HSE06-D3(BJ) on r2SCAN+rVV10 geometries gives a bilayer of α-In2Se3-type Ga2Se3 (fourfold side down) in AbBcA BcCaB stacking (site letters run upward through the stack, cations lowercase and anions uppercase) (remark: not checked against measurements) an electrostatic potential step (vacuum above minus below) of -2604.2 mV.
rev-vdW-DF2 predicts that AbC AcB-stacked antiparallel bilayer SnS2 (at 4 GPa vertical pressure, sites listed from the bottom up, capitals for anions) (remark: not checked against measurements) has an electrostatic potential step (vacuum above minus below) of 61.2 mV, an interlayer shear mode of rigid layers of 34.8 cm-1, an interlayer breathing mode of rigid layers of 56.1 cm-1 and a mean electrostatic potential at the upper layer's atoms minus the lower's of 61.0 mV.
rev-vdW-DF2 gives a bilayer of MoSSe (Se-Mo-S from the bottom) on MoSe2 midway between AbA BcB and AbA CaC stacking (registry given bottom first, anions in caps, strained to a shared lattice constant a) (remark: not checked against measurements) an electrostatic potential step (vacuum above minus below) of -737.1 mV.
HSE06-D3(BJ) on r2SCAN+rVV10 geometries predicts that a 5-layer stack of WS2 in AbA CaC AbA CaC AcA stacking (site letters run upward through the stack, cations lowercase and anions uppercase) (remark: not checked against measurements) has an electrostatic potential step (vacuum above minus below) of 48.4 mV and an out-of-plane 2D polarization (positive upward) of 0.429 pC/m.
HSE06-D3(BJ) on r2SCAN+rVV10 geometries gives a WS2-MoS2-WS2 sandwich structure with AbA-BaB-AbA stacking order (registry given bottom first, anions in caps, strained to a shared lattice constant a) (remark: not checked against measurements) an electrostatic potential step (vacuum above minus below) of 0.0 mV and an out-of-plane 2D polarization (positive upward) of 0.000 pC/m.
optB86b-vdW predicts that a bilayer of PtSSe (S-Pt-Se from the bottom) on H-MoTe2 midway between AbA BaC and AbA CbA stacking (registry given bottom first, anions in caps, strained to a shared lattice constant a) (remark: not checked against measurements) has an electrostatic potential step (vacuum above minus below) of 334.7 mV.
HSE06-D3(BJ) on r2SCAN+rVV10 geometries gives an antiparallel bilayer of SnS2 on GaSe in AbbA CbA stacking (sites lettered from the bottom, anions in capitals, strained to a common lattice) (remark: not checked against measurements) an electrostatic potential step (vacuum above minus below) of -36.3 mV.
HSE06-D3(BJ) on r2SCAN+rVV10 geometries gives an AbA-CaC-stacked bilayer of Janus H-WSTe (Te-W-S, bottom to top) on WSe2 (registry given bottom first, anions in caps, strained to a shared lattice constant a) (remark: not checked against measurements) an electrostatic potential step (vacuum above minus below) of -1410.5 mV.